First-principles data

Crystal  Symmetry  Functional  Result
YIn₂ScN₄  P3m1  PET-MAD-S 1.6 (machine-learned potential)  formation energy -0.98 eV/atom
B₄SbAs₂P  P4̄2m  PET-OMat-S (machine-learned potential)  lowest zone-center optical phonon frequency (negative if imaginary) 161.2 cm-1